Calculated properties

LAK on r²SCAN geometries gives an O atom (bonded to 1 In, 1 Ga and 1 Zn; 3.66 Å from the defect) at interstitial H (charge -1; as a hydroxyl; nearest metals Ga at 2.3 Å, In at 2.6 Å, Zn at 3.0 Å, Ga at 3.1 Å and In at 3.1 Å) in a-InGaZnO4 at a low density of 4.75 g/cm³ (remark: such values missed their lab check; a learned potential made the glass; metals trap two of the electrons, and in HSE06 such forms are almost never as stable as charge +1) a quadrupole coupling C_Q of ¹⁷O of 4.65 MHz.